| Crystal | Space group | Functional | Result |
|---|---|---|---|
| K3CmSb2O6 | P-3m1 | r²SCAN | M_tot 0.00 μB per formula unit |
| AgCmSe2 | P-421m | r2SCAN+rVV10 | M_tot 0.00 μB per formula unit |
| Ba2Cu3CmO6 | P4/mmm | r2SCAN+U | M_tot 0.00 μB per formula unit |
| YbCmS₃ | Cmcm | r²SCAN | M_tot 6.07 μB per formula unit; μ0M 0.62 T; spin polarization of the density of states at the Fermi level 79 % |
| NiCm₆Si₂S₁₄ | P3 | r²SCAN | M_tot 0.00 μB per formula unit |
| MnCmO₃ | Pnma | r2SCAN+U | M_tot 3 μB per formula unit; μ0M 0.58 T |
| CuCm₂(SO₄)₂(TeO₃)₂ | P1̄ | r2SCAN+U | M_tot 0.00 μB per formula unit |
| Al₃Cm₃Si₃O₁₂N₂ | C2 | r²SCAN | M_tot 7 μB per formula unit; μ0M 0.31 T |
| RaCuCmS₃ | Cmcm | r2SCAN+rVV10 | M_tot 0.00 μB per formula unit |
| Al2AmCmO6 | Imm2 | r²SCAN | M_tot 1 μB per formula unit; μ0M 0.11 T |
| CmBr₃ | Cmcm | r2SCAN+rVV10 | M_tot 0.00 μB per formula unit |
| CaCm2H8 | Immm | r²SCAN | M_tot 0.00 μB per formula unit |